| Compound | Symmetry | Case | Theory | Remark | Result |
|---|---|---|---|---|---|
| intermetallic Ta2Mo3 | R-3m | (0001) face, 13.9 Å thin film | AM05 | - | mean density of states in a window of roughly ±0.2 eV centred on E_F 0.786 states/eV per atom |
| MoGe2O6 | C2/c | (001) surface, 5.3 Å film | hybrid DFT (HSE06) | doubtful: this k-mesh is coarse for a metal | ionization energy 7.14 eV |
| potassium tungsten sulfide K3WS4 | I-43m | (001) face, 15.2 Å thin film | WC | doubtful: it includes the strain energy of another functional's geometry | γ_surf 0.25 J m-2 |
| Ca4IrO6 | R-3c | Al substituting for Ir, 1 in 4 | vdW-DF-C09 | - | net spin magnetic moment per cell 4 μ_B; largest on-site spin moment 0.746 μ_B |